We ran DFT (LDA) on CuPdLaCa (F-43m) and found that its average DOS within approximately ±0.2 eV of the Fermi level is 0.631 states/eV per atom and its ⟨vF⟩ is 5.022 10⁵ m/s.

When ZrSe (P-6m2) (fixed ZrTe cell) is calculated with r²SCAN+SOC, the average DOS within approximately ±0.2 eV of the Fermi level is 0.119 states/eV per atom.

When AlMoTi (P63/mmc) is calculated with DFT (r2SCAN), the average DOS within approximately ±0.2 eV of the Fermi level is 0.521 states/eV per atom, the Drude plasma energy ħω_p averaged over directions is 4.181 eV, the free-carrier plasma energy in the ab plane is 4.483 eV, the Drude plasma frequency for light polarized along c is 3.501 eV, the ⟨ρλ⟩ (orientational average) is 13.34 10⁻¹⁶ Ω m² and the basal-plane ρλ is 12.00 10⁻¹⁶ Ω m².

We ran rMS-RPBEl on BiCa2Sb2 (Immm) and found that its average DOS within approximately ±0.2 eV of the Fermi level is 0.408 states/eV per atom.

When RhYP (P-62m) is calculated with DFT (r2SCAN), the average DOS within approximately ±0.2 eV of the Fermi level is 0.664 states/eV per atom.

When Zn2YBaGe2 (P-3m1) (fixed BaCaZn2Ge2 cell) is calculated with DFT-PBEsol, the average DOS within approximately ±0.2 eV of the Fermi level is 0.659 states/eV per atom, the Drude plasma energy ħω_p averaged over directions is 3.201 eV, the free-carrier plasma energy in the ab plane is 3.722 eV, the ⟨ρλ⟩ (orientational average) is 19.06 10⁻¹⁶ Ω m² and the basal-plane ρλ is 14.35 10⁻¹⁶ Ω m².

When LaPd2SbAs (Cmcm) (on the lattice of LaMn2SbAs) is calculated with DFT (r2SCAN), the average DOS within approximately ±0.2 eV of the Fermi level is 0.694 states/eV per atom.

When fluorite-type platinum dialuminide (Fm-3m) (-1.2% uniaxial strain parallel to [111]) is calculated with rev-vdW-DF2, the average DOS within approximately ±0.2 eV of the Fermi level is 0.401 states/eV per atom, the ⟨vF⟩ is 9.755 10⁵ m/s, the E_strained − E_unstrained is 0.982 meV atom⁻¹ and the σ_uniaxial (tensile > 0) is -1.450 GPa.

When Hf3Se4Te2 (P-3m1) is calculated with LDA (VWN), the average DOS within approximately ±0.2 eV of the Fermi level is 0.210 states/eV per atom.

When FePt2Ni (P4/mmm) (-1.5% uniaxial strain along [001]) is calculated with DFT-PBEsol, the average DOS within approximately ±0.2 eV of the Fermi level is 0.880 states/eV per atom, the ⟨vF⟩ is 3.261 10⁵ m/s, the spin polarisation near the Fermi level is -55.11 %, the highest spin magnetic moment among all atomic sites is 3.162 Bohr magnetons, the E_strained − E_unstrained is 1.798 meV atom⁻¹ and the σ_uniaxial (tensile > 0) is -2.833 GPa.

When V3Pd (Cmmm) is calculated with DFT-PBEsol, the average DOS within approximately ±0.2 eV of the Fermi level is 1.082 states/eV per atom, the ⟨vF⟩ is 2.989 10⁵ m/s, the G_Hill is 50.75 GPa, the polycrystalline Young's modulus (Hill) is 140.8 GPa, the Drude plasma energy ħω_p averaged over directions is 5.153 eV and the ⟨ρλ⟩ (orientational average) is 7.240 10⁻¹⁶ Ω m².

When WC-type zirconium monosulfide (-1% biaxial strain parallel to (10-10)) is calculated with r²SCAN+SOC, the average DOS within approximately ±0.2 eV of the Fermi level is 0.085 states/eV per atom, the E_strained − E_unstrained is 3.164 meV atom⁻¹ and the average of the two in-plane principal stresses (tension taken as positive) is -2.884 GPa.

We ran HISS on ZnRb2F6 (Fm-3m) (remark: doubtful: a missing or small moment may come from starting with too little spin, or none) and found that its average DOS within approximately ±0.2 eV of the Fermi level is 1.024 states/eV per atom.

When Pt5Tl (Cmmm) is calculated with DFT (LDA), the average DOS within approximately ±0.2 eV of the Fermi level is 0.998 states/eV per atom.

We ran DFT (LDA) on MAX-phase InZr2N and found that its average DOS within approximately ±0.2 eV of the Fermi level is 0.414 states/eV per atom.

When Mo2N (P-31m) is calculated with TM (remark: doubtful), the average DOS within approximately ±0.2 eV of the Fermi level is 0.627 states/eV per atom.

We ran hybrid DFT (HSE06) on TiRhPtIn (I-4m2) (on the lattice of ScRhPtIn) and found that its average DOS within approximately ±0.2 eV of the Fermi level is 0.298 states/eV per atom and its ⟨vF⟩ is 3.668 10⁵ m/s.

When BiCuSr (P-6m2) is calculated with DFT (LDA), the average DOS within approximately ±0.2 eV of the Fermi level is 0.268 states/eV per atom and the ⟨vF⟩ is 3.845 10⁵ m/s.

We ran DFT (LDA) on Cu2Ag (I4/mcm) and found that its average DOS within approximately ±0.2 eV of the Fermi level is 0.288 states/eV per atom.

We ran DFT (r2SCAN) on In4Rb (I4/mmm) and found that its average DOS within approximately ±0.2 eV of the Fermi level is 0.309 states/eV per atom, its Drude plasma energy ħω_p averaged over directions is 4.543 eV, its free-carrier plasma energy in the ab plane is 5.234 eV, its Drude plasma frequency for light polarized along c is 2.670 eV, its ⟨ρλ⟩ (orientational average) is 23.45 10⁻¹⁶ Ω m² and its basal-plane ρλ is 17.94 10⁻¹⁶ Ω m².

When CV2 (P-3m1) is calculated with AM05, the average DOS within approximately ±0.2 eV of the Fermi level is 0.550 states/eV per atom.

We ran HSE12s on InCaSr2N (P4/mmm) and found that its average DOS within approximately ±0.2 eV of the Fermi level is 0.719 states/eV per atom, its G_Hill is 28.99 GPa, its polycrystalline Young's modulus (Hill) is 71.15 GPa, its elastic stiffness constant C11 is 67.10 GPa, its elastic stiffness constant C12 is 29.38 GPa and its elastic stiffness constant C13 is 29.31 GPa.

We ran DFT-PBEsol on AlNi2 (I4/mcm) (under 8 GPa pressure) and found that its average DOS within approximately ±0.2 eV of the Fermi level is 0.593 states/eV per atom.

We ran DFT (r2SCAN) on Y2Pd4AlGa3 (Amm2) and found that its average DOS within approximately ±0.2 eV of the Fermi level is 0.623 states/eV per atom.

We ran WC on Zr3WSi2 (Fmm2) and found that its average DOS within approximately ±0.2 eV of the Fermi level is 0.611 states/eV per atom.

When AlOs6Si (P4/mmm) (fixed Ni6AlSi cell) is calculated with DFT (r2SCAN), the average DOS within approximately ±0.2 eV of the Fermi level is 1.030 states/eV per atom.

When PdCrHf2 (Fm-3m) is calculated with DFT-PBEsol, the average DOS within approximately ±0.2 eV of the Fermi level is 0.755 states/eV per atom, the ⟨vF⟩ is 2.490 10⁵ m/s, the G_Hill is 59.94 GPa, the polycrystalline Young's modulus (Hill) is 160.7 GPa, the elastic stiffness constant C11 is 259.2 GPa and the elastic stiffness constant C12 is 122.3 GPa.

When V4InAlC2 (P-6m2) is calculated with HSE03, the average DOS within approximately ±0.2 eV of the Fermi level is 0.484 states/eV per atom.

When A15 Nb3Si (Pm-3n) (+1% uniaxial strain along [110]) is calculated with DFT (LDA), the average DOS within approximately ±0.2 eV of the Fermi level is 1.295 states/eV per atom, the E_strained − E_unstrained is 1.088 meV atom⁻¹ and the σ_uniaxial (tensile > 0) is 2.105 GPa.

When Cu2ScMg (Fm-3m) is calculated with HSEsol, the average DOS within approximately ±0.2 eV of the Fermi level is 0.543 states/eV per atom, the ⟨vF⟩ is 6.129 10⁵ m/s, the G_Hill is 38.65 GPa, the polycrystalline Young's modulus (Hill) is 100.7 GPa, the elastic stiffness constant C11 is 119.3 GPa and the elastic stiffness constant C12 is 67.77 GPa.

We ran DFT-PBEsol on GaV2C (R-3m) and found that its average DOS within approximately ±0.2 eV of the Fermi level is 0.599 states/eV per atom, its ⟨vF⟩ is 3.235 10⁵ m/s, its G_Hill is 97.63 GPa, its polycrystalline Young's modulus (Hill) is 248.6 GPa, its elastic stiffness constant C11 is 347.5 GPa and its elastic stiffness constant C12 is 92.37 GPa.

We ran hybrid DFT (HSE06) on SnIn (P4/mmm) (under 1 GPa pressure) and found that its average DOS within approximately ±0.2 eV of the Fermi level is 0.434 states/eV per atom and its ⟨vF⟩ is 12.28 10⁵ m/s.